Q: What does DFT-r2SCAN give for an Er dopant on a Pb site in tetragonal perovskite lead(II) titanate?
A: The QTAIM charge of the Er atom with the defect in the +1 charge state is 2.26 e.